Computed values

formula & case & method & remark & highest occupied orbital energy of the initial slab on the absolute vacuum scale [eV] & E$_{LUMO}$ (slab, before reaction, vs. vacuum) [eV] & highest occupied energy level of the slab relative to vacuum after the reaction step and removal of any gaseous product [eV] \\
\hline
low-quartz SiO$_2$ (0001) surface capped with F at 9.7 atoms per nm² & etch step (*O)SiF3 + HF(g) → *OH + SiF4(g) (HF breaking the last Si-O back bond; once the site has reacted with 1 HF), periodic slab with a lateral area of 1.44 nm² & r2SCAN+rVV10 & one edge is a state of the slab's back & -9.24 & -2.67 & -8.91 \\